monoclinic RbK₇H₂Cl₂Br₄ in Cm
functional: PET-OMat-S (machine-learned potential)
speed of sound (shear waves, polycrystal): 1.804 km s⁻¹
elastic-constant Debye temperature TD: 184.4 K

monoclinic Pt₅PdSe₁₂ in C2/m, neutral interstitial platinum, 36-atom cell
functional: r2SCAN+D3(BJ)-ATM
average DOS within approximately ±0.4 eV of the Fermi level: 0.302 states/eV per atom

monoclinic Mg₂Pd₄Sn₃(110) surface in C2/m, 7.8 Å film
functional: DFT-PBEsol
surface energy: 1.03 J/m²

orthorhombic BaSnZnSb₂ in Cmc2₁
functional: DFT-r2SCAN
enthalpy of formation: -0.53 eV per atom